When thermal Rh ALD on Rh(111) with [Rh(hfac)(CO)2] as precursor and HCOOH as co-reactant (doses: 10 Pa for 2 s then 100 Pa for 10 s, with 5 s purges, hfac: hexafluoroacetylacetonate) is calculated with a mean-field microkinetic model on r2SCAN+rVV10//rev-vdW-DF2 (worse than guessing on published processes) (remark: this model missed its lab check; the model has no sink for the precursor's carbon, so any that stays limits growth; the slab's lower magnetic state isn't used; self-limited growth, with solid C favoured), the net growth per cycle (GPC) of Rh at 400 °C is 0.19 atoms/nm².